[r2SCAN meta-GGA] magnesium aluminum oxide spinel, Sn-on-Al substitution: distance from the Sn atom to its nearest neighbour, O (charge -1) = 2.24 Å, displacement of the Sn atom from the lattice site (charge -1) = 0.28 Å